Computed values

Q: What does r²SCAN+U give for BaGdFe2O5 in Pmma?
A: The average partial charge on barium by Bader partitioning is 1.56 e, the average partial charge on gadolinium by Bader partitioning is 2.16 e, the average partial charge on iron by Bader partitioning is 1.58 e and the average partial charge on oxygen by Bader partitioning is -1.38 e.

Task: estimate the DFT-r2SCAN result for Ba2IrAu in P21/m.
Answer: average partial charge on barium by Bader partitioning 1.18 e, average partial charge on iridium by Bader partitioning -1.27 e and average partial charge on gold by Bader partitioning -1.09 e

Task: estimate the DFT-r2SCAN result for Hf₃Ni₇P₄ in C2/m, No. 12.
Answer: average partial charge on hafnium by Bader partitioning 1.78 e, average partial charge on nickel by Bader partitioning -0.18 e and average partial charge on phosphorus by Bader partitioning -1.02 e

Task: estimate the DFT-r2SCAN result for HfVMn₄ in R3m, No. 160.
Answer: average partial charge on hafnium by Bader partitioning 1.27 e, average partial charge on vanadium by Bader partitioning 0.63 e and average partial charge on manganese by Bader partitioning -0.48 e

Task: estimate the r²SCAN+U result for CrP₃O₉ in P-6c2, No. 188.
Answer: average partial charge on chromium by Bader partitioning 2.05 e, average partial charge on phosphorus by Bader partitioning 3.90 e and average partial charge on oxygen by Bader partitioning -1.53 e

Task: estimate the DFT-r2SCAN result for SrIrZnSn2 in P4/nmm.
Answer: average partial charge on strontium by Bader partitioning 1.42 e, average partial charge on iridium by Bader partitioning -1.47 e, average partial charge on zinc by Bader partitioning -0.08 e and average partial charge on tin by Bader partitioning 0.06 e

Task: estimate the r²SCAN+U result for KLi2NpBr6 in R3.
Answer: average partial charge on potassium by Bader partitioning 0.86 e, average partial charge on lithium by Bader partitioning 0.92 e, average partial charge on neptunium by Bader partitioning 2.01 e and average partial charge on bromine by Bader partitioning -0.78 e

Q: What does r²SCAN+U give for V₄O₅F₇ in P1, No. 1?
A: The average partial charge on vanadium by Bader partitioning is 2.33 e, the average partial charge on oxygen by Bader partitioning is -0.88 e and the average partial charge on fluorine by Bader partitioning is -0.71 e.

Q: What does DFT-r2SCAN give for Ti2MnFe3 in R-3m?
A: The average partial charge on titanium by Bader partitioning is 1.25 e, the average partial charge on manganese by Bader partitioning is -0.42 e and the average partial charge on iron by Bader partitioning is -0.69 e.

Task: estimate the DFT-r2SCAN result for Na₂CeNpS₄ in P2/m, No. 10.
Answer: average partial charge on sodium by Bader partitioning 0.87 e, average partial charge on cerium by Bader partitioning 1.86 e, average partial charge on neptunium by Bader partitioning 1.89 e and average partial charge on sulfur by Bader partitioning -1.37 e

Task: estimate the r²SCAN+rVV10 result for AgNpBr₆ in C2/m, No. 12.
Answer: average partial charge on silver by Bader partitioning 0.65 e, average partial charge on neptunium by Bader partitioning 2.12 e and average partial charge on bromine by Bader partitioning -0.46 e

Q: What does DFT-r2SCAN give for VCoAs in Pnma, No. 62?
A: The average partial charge on vanadium by Bader partitioning is 1.11 e, the average partial charge on cobalt by Bader partitioning is -0.20 e and the average partial charge on arsenic by Bader partitioning is -0.92 e.

Task: estimate the DFT-r2SCAN result for Y₃RuAg₂ in P4/mmm, No. 123.
Answer: average partial charge on yttrium by Bader partitioning 1.56 e, average partial charge on ruthenium by Bader partitioning -1.88 e and average partial charge on silver by Bader partitioning -1.40 e

Q: What does DFT-r2SCAN give for YAu₂Zn in Pnma, No. 62?
A: The average partial charge on yttrium by Bader partitioning is 1.82 e, the average partial charge on gold by Bader partitioning is -1.03 e and the average partial charge on zinc by Bader partitioning is 0.24 e.

Q: What does r²SCAN+rVV10 give for RbPaOCl₄ in C2/m, No. 12?
A: The average partial charge on rubidium by Bader partitioning is 0.87 e, the average partial charge on protactinium by Bader partitioning is 2.84 e, the average partial charge on oxygen by Bader partitioning is -1.14 e and the average partial charge on chlorine by Bader partitioning is -0.64 e.

Q: What does DFT-r2SCAN give for Sr2MgIn3 in Fmmm?
A: The average partial charge on strontium by Bader partitioning is 1.31 e, the average partial charge on magnesium by Bader partitioning is 1.13 e and the average partial charge on indium by Bader partitioning is -1.25 e.